Calculated properties

With r²SCAN, we obtain for Ra2BaTiO5 (space group Fmmm) a density of 7.11 g/cm³, an energy above competing phases of -5 meV/atom and a cohesive energy of 5.75 eV/atom.
Calculations on Lu₃Mg₂Sb₃O₁₄ (space group R3̄m, No. 166) with r²SCAN yield a density of 7.41 g/cm³, an energy above competing phases of 7 meV/atom and a cohesive energy of 5.57 eV/atom.
With r²SCAN, we obtain for Ra2Rh5B4 (space group Fmmm) a density of 9.79 g/cm³, an energy above competing phases of 43 meV/atom, a cohesive energy of 5.40 eV/atom and a states at Fermi level of 0.44 per eV per atom.
With r²SCAN, we obtain for Y2Fe2Br (space group P-6m2) a density of 5.61 g/cm³, an energy above competing phases of 57 meV/atom, a cohesive energy of 4.32 eV/atom and a states at Fermi level of 0.67 per eV per atom.
Calculations on Ir₃ZnB₂ (iridium zinc boride) (space group P4₂/mmc, No. 131) with r²SCAN yield a density of 15.60 g/cm³, an energy above competing phases of 9 meV/atom, a cohesive energy of 6.14 eV/atom and a states at Fermi level of 0.31 per eV per atom.
With GGA-PBEsol, we obtain for YPt₂Si₂ (yttrium platinum silicide) (space group C2/m, No. 12) a density of 10.43 g/cm³ and a states at Fermi level of 0.30 per eV per atom.
Calculations on Y₂NiBr (yttrium nickel bromide) (space group Pnma, No. 62) with r2SCAN+rVV10 yield a density of 5.18 g/cm³, an energy above competing phases of 56 meV/atom, a cohesive energy of 4.65 eV/atom and a states at Fermi level of 0.70 per eV per atom.
With r2SCAN+rVV10, we obtain for PbInCl₇ (lead indium chloride) (space group C2/m, No. 12) a density of 3.83 g/cm³, an energy above competing phases of 65 meV/atom and a cohesive energy of 2.78 eV/atom.
With r²SCAN, we obtain for Ba3In(BO3)3 (space group R-3) a density of 5.27 g/cm³, an energy above competing phases of -35 meV/atom and a cohesive energy of 6.12 eV/atom.
When PdP2 (C2/c) is measured, the density is 5.638 g/cm³ (x-ray). With r²SCAN, we obtain for PdP2 (space group C2/c) a density of 5.52 g/cm³, an energy above competing phases of -166 meV/atom and a cohesive energy of 4.12 eV/atom.
Calculations on intermetallic CuGa (space group P4/mmm, No. 123) with r²SCAN yield a density of 8.25 g/cm³, an energy above competing phases of 113 meV/atom, a cohesive energy of 3.36 eV/atom and a states at Fermi level of 0.30 per eV per atom.
With GGA-PBE, we obtain for Pt2AuCd (space group P2/m) a density of 17.01 g/cm³, an energy above competing phases of 24 meV/atom, a cohesive energy of 3.87 eV/atom and a states at Fermi level of 0.50 per eV per atom.